1. W<sub>2</sub>Mo<sub>2</sub>Co(010) surface [Cm, No. 8], film 9.4 angstroms in thickness: DFT (PBEsol) (remark: doubtful) surface energy 3.27 J/m2
2. KIn<sub>2</sub>ClBr<sub>2</sub>(110) surface [I4/mmm, No. 139], film 6.4 angstroms in thickness: DFT (r2SCAN) surface energy 0.05 J/m2
3. LaPb(001) surface [I4<sub>1</sub>/amd, No. 141], film 22.1 angstroms in thickness: HSE12 (remark: doubtful: it includes the strain energy of another functional's geometry) surface energy 0.49 J/m2
4. CaZn<sub>2</sub>Bi<sub>2</sub>(10-11) surface [P-3m1, No. 164], film 7.0 angstroms in thickness: r2SCAN+SOC surface energy 0.26 J/m2
5. Sb<sub>6</sub>S<sub>2</sub>Te<sub>7</sub>(100) surface [C2/m, No. 12], film 8.3 angstroms in thickness: hybrid DFT (HSE06) surface energy 0.10 J/m2
6. CaPd<sub>4</sub>Ge<sub>2</sub>(001) surface [P4<sub>2</sub>/mnm, No. 136], film 7.7 angstroms in thickness: hybrid DFT (HSE06) (remark: doubtful: it includes the strain energy of another functional's geometry) surface energy 1.30 J/m2
7. Pd<sub>3</sub>Sn(100) surface [I4/mmm, No. 139], film 8.1 angstroms in thickness: hybrid DFT (HSE06) (remark: doubtful: it includes the strain energy of another functional's geometry) surface energy 1.33 J/m2
8. Pd<sub>6</sub>Au<sub>5</sub>In(001) surface [Immm, No. 71], film 12.5 angstroms in thickness: PET-OMat-S (machine-learned potential) surface energy 1.13 J/m2
9. IrNi5Zn4 [P4/mmm], (110) surface, 7.4 Å film: DFT (PBEsol) surface energy 2.15 J/m2
10. HfAs [Cmcm], (001) surface, 10.9 Å film: HSE12s (remark: doubtful: it includes the strain energy of another functional's geometry) surface energy 1.92 J/m2
11. Ir<sub>2</sub>CoPt(11-20) surface [R3m, No. 160], film 8.1 angstroms in thickness: DFT (PBEsol) surface energy 2.90 J/m2
12. Nb<sub>5</sub>Bi(100) surface [Cmmm, No. 65], film 4.6 angstroms in thickness: DFT (r2SCAN) surface energy 1.72 J/m2
13. YCuSi(11-20) surface [P6<sub>3</sub>/mmc, No. 194], film 8.2 angstroms in thickness: DFT (PBEsol) surface energy 1.80 J/m2
14. IrCo2AgAl4 [R-3m], (11-20) surface, 8.4 Å film: DFT (r2SCAN) surface energy 1.58 J/m2
15. Pd<sub>5</sub>Cu<sub>2</sub>Sb(100) surface [I4/mmm, No. 139], film 4.0 angstroms in thickness: hybrid DFT (HSE06) (remark: doubtful: it includes the strain energy of another functional's geometry) surface energy 1.31 J/m2
16. BaPt<sub>2</sub>Zn<sub>4</sub>(100) surface [P4<sub>2</sub>/mnm, No. 136], film 11.8 angstroms in thickness: DFT (PBEsol) surface energy 1.27 J/m2
17. Ti<sub>2</sub>FeCoSb<sub>2</sub>(110) surface [I-42d, No. 122], film 6.2 angstroms in thickness: DFT (PBEsol) surface energy 1.88 J/m2
18. ordered Hf<sub>0.5</sub>Zr<sub>1.5</sub>S<sub>3</sub>(010) surface [C2/m, No. 12], film 21.3 angstroms in thickness: DFT (r2SCAN) surface energy 0.73 J/m2
19. CaTiIr<sub>2</sub>Ge(100) surface [I-4m2, No. 119], film 8.1 angstroms in thickness: hybrid DFT (HSE06) (remark: doubtful: it includes the strain energy of another functional's geometry) surface energy 1.46 J/m2
20. Y3Ge2Si2 [C2/m], (001) surface, 13.4 Å film: hybrid DFT (HSE06) (remark: doubtful: it includes the strain energy of another functional's geometry) surface energy 1.02 J/m2
21. Ta<sub>2</sub>RuPt(100) surface [I4/mmm, No. 139], film 4.0 angstroms in thickness: r2SCAN+D3(BJ)-ATM+SOC surface energy 3.01 J/m2
22. Ti<sub>6</sub>Sn<sub>2</sub>O(111) surface [Fm-3m, No. 225], film 4.8 angstroms in thickness: DFT (r2SCAN) surface energy 1.69 J/m2
23. MgAgInSe<sub>3</sub>(010) surface [Cm, No. 8], film 6.4 angstroms in thickness: optB88-vdW (remark: doubtful: it includes the strain energy of another functional's geometry) surface energy 0.51 J/m2
24. SrGeF<sub>6</sub> (strontium hexafluorogermanate) [R-3m, No. 166], (11-20) face, film 7.1 angstroms in thickness: BEEF-vdW (remark: doubtful: it includes the strain energy of another functional's geometry) surface energy 0.21 J/m2
25. CaPd4Ga2Al [R-3m], (10-10) surface, 3.7 Å film: DFT (PBEsol) surface energy 1.32 J/m2
26. Ta<sub>4</sub>Au(010) surface [Fmmm, No. 69], film 9.0 angstroms in thickness: BEEF-vdW (remark: doubtful: it includes the strain energy of another functional's geometry) surface energy 2.15 J/m2
27. Nb<sub>2</sub>Co<sub>2</sub>In(101) surface [P4/mbm, No. 127], film 4.2 angstroms in thickness: HISS (remark: doubtful: it includes the strain energy of another functional's geometry) surface energy 2.33 J/m2
28. Fe2Ni5 [C2/c], (001) surface, 12.7 Å film: MACE-MPA-0 (machine-learned potential) surface energy 2.63 J/m2
29. LiCrGe<sub>2</sub>O<sub>6</sub>(010) surface [C2/c, No. 15], film 8.5 angstroms in thickness: PET-OMat-S (machine-learned potential) surface energy 1.53 J/m2
30. Ni2As [Fm-3m], (111) surface, 6.2 Å film: DFT (r2SCAN) surface energy 0.58 J/m2
31. NaAg2TlSe2 [P-3m1], (11-20) surface, 4.5 Å film: SevenNet-0 (machine-learned potential) surface energy 0.24 J/m2
32. HfTiCu<sub>3</sub>(100) surface [P4/nmm, No. 129], film 9.5 angstroms in thickness: MACE-MPA-0 (machine-learned potential) surface energy 1.86 J/m2